First-principles data

PBEsol+DMFT predicts that MnMg3O4 (space group I4/mmm) (remark: not the ground state) has a maximum long-time d-shell magnetic moment in the paramagnetic phase of 4.824 μ_B and a max. d-shell μ_inst of 4.841 μ_B.

HSE06 hybrid DFT gives the (11-20) surface of CoCuAl3 (space group R3m) (6.8 Å film) a calculated VBM–CBM gap of 0.00 eV.

SCAN predicts that ZrMgK2Se2S2 (space group P2/m) has a calculated VBM–CBM gap of 1.32 eV.

r2SCAN meta-GGA predicts that a (010)-oriented AlV3 surface (space group Cmmm) (4.2 Å slab) has an average nearest-neighbor distance ⟨dNN⟩ of 2.430 Å, a geometric slab thickness excluding atomic radii of 2.289 Å and a smallest interatomic separation of 2.328 Å.

GW (G0W0 from PBE) predicts that In3AlAs4 (space group P-43m) has a calculated VBM–CBM gap of 0.76 eV.

PET-OMat-S (machine-learned potential) gives V_{Ag}[0] in AgPt4 (space group R-3m) (35-atom supercell, Ag-rich conditions) a formation energy of 0.93 eV.

HSE06 hybrid DFT predicts that V_{Ni}[0] in NiRh2Ti (space group P4/mmm) (32-atom simulation cell, with respect to the elemental phases) (remark: doubtful: it includes the strain energy of another functional's geometry) has a formation energy of 2.34 eV.

HSE06+D3(BJ) gives In2SeS (space group Imm2) (remark: doubtful: it includes the strain energy of another functional's geometry) a formation energy from the elements of -0.64 eV/atom.